Calculated properties

| compound | system | theory | lowest net charge of one CH$_2$ group from Hirshfeld population analysis [e] | max. signed Hirshfeld charge on one CH$_2$ group [e] | net charge on the CH group from Hirshfeld population analysis [e] | Hirshfeld partial charge on fluorine [e] |
|---|---|---|---|---|---|---|
| gaseous CH2FCH=CH2 | name: 3-fluoropropene | ωB97X-D3(BJ) | 0.00 | 0.13 | -0.02 | -0.11 |